First-principles data

- α-quicksilver, no spin: r2SCAN+rVV10 ρ 13.37 g/cc, cohesive energy of the solid 0.74 eV/atom, density of states at the Fermi level 0.293 per eV per atom; vs observed: Hg (solid, R-3m): density = 14.193 g/cm³ (solid at melting point), cohesive energy = 15.5 kcal/mol (heat of sublimation at 0 K)
- CsPdTe [C2/m, No. 12]: r²SCAN total magnetic moment per atom 0.00 μB per atom
- K3In2Te4 [Pnnm, No. 58]: r2SCAN+rVV10 ρ 4.19 g/cc, decomposition energy (negative if stable) 53 meV/atom, cohesive energy of the solid 2.90 eV/atom, density of states at the Fermi level 0.15 per eV per atom
- (100) Ca3Sn2O7 surface [Cmc21, No. 36]: r2SCAN+rVV10 electron affinity (semilocal DFT) 1.66 eV, ionization potential (semilocal DFT) 5.20 eV
- Ba15MnO4F24 [Cm]: PBE0 (remark: the magnetic order is undecided) total magnetic moment per atom 0.11 μB per atom
- (010) La2Ni2Cd surface [Cmmm, No. 65], slab: large: r²SCAN r2SCAN-calculated fluorine adsorption energy ΔE_F -2.61 eV
- zinc gallium sulfide (ZnGa2S4) [P-42m, No. 111], (110) surface: r²SCAN surface energy 0.66 J/m²
- CaMg28ZnCr2O32 [Fmmm, No. 69]: HSE (remark: the magnetic order is undecided) largest atomic magnetic moment 3.07 Bohr magnetons, magnetization 0.00 T, energy by which FM order is favored over the best competing order -12 meV per magnetic atom
- (01-18) Li2Mg2Cu surface [R-3m, No. 166]: r²SCAN vacuum work function 3.35 eV
- Mg2ZnS3 [Cc]: DD-RSH-CAM with spin-orbit coupling calculated bandgap 5.06 eV
- CaTiTeO6 [P312, No. 149]: HSEsol formation energy -2.39 eV/atom
- HfRhGe [P-62m]: r²SCAN volume 16.3 A^3/atom
- MoCu3Si8P12 [P1, No. 1]: r²SCAN formation energy -0.18 eV/atom
- (114) WCr2 surface [I4/mmm, No. 139], no spin: r²SCAN surface energy 3.56 J/m²
- Ta11In4 [P2/m, No. 10]: r²SCAN volume 18.7 A^3/atom
- IrAl2 [Pnma, No. 62]: r²SCAN shear modulus G 88 GPa, tensile modulus 227 GPa
- (10-11) Zr3Ti2Si3 surface [P63/mcm, No. 193]: GGA-PBEsol vacuum work function 3.43 eV
- (102) D0a TaNi3 surface, no spin: r2SCAN+rVV10 vacuum work function 4.85 eV
- Sb3PSe6 [P21/m, No. 11]: HSE06+D3 volume 25.6 A^3/atom
- Pd2Te3 [R-3m, No. 166]: r2SCAN+rVV10 total magnetic moment per atom 0.00 μB per atom
- (100) Ag2SnSe2S surface [Cmc21, No. 36]: DD-RSH-CAM, as a correction to r2SCAN+rVV10 IP (DD-RSH-CAM) 5.96 eV, electron affinity χ calculated with DD-RSH-CAM 4.77 eV
- Sc3Tl [P63/mmc]: r²SCAN average vacancy-set energy 1.58 eV
- Cu2ZnGeTe3S [Cm, No. 8]: HSE calculated direct band gap 0.66 eV
- ZrTa2C [Cmmm, No. 65]: r²SCAN total magnetic moment per atom 0.00 μB per atom